Simulation summary

| compound | space group | case | theory | calculated largest energy gap near the Fermi level [eV] | calculated energy gap between occupied and unoccupied states [eV] |
|---|---|---|---|---|---|
| Cd3SSeTe | P3m1, No. 156 | Br substituting for S (site 2 of 2), 1 in 6 | r²SCAN | 0.347 | 0.000 |